PET-MAD-S 1.6 (machine-learned potential) gives the (001) surface plane of monoclinic SnGe2 [C2/m] (8.2 Å layer with hydrogen surface passivation) a surface energy referenced to the bulk and molecular H2 of 0.448 J/m².
HSE predicts that the (001) surface plane of cubic ordered Si0.5Sn0.5 [I2_13] (14.3 Å layer with hydrogen surface passivation) (remark: doubtful: it includes the strain energy of another functional's geometry) has a surface energy referenced to the bulk and molecular H2 of -0.035 J/m².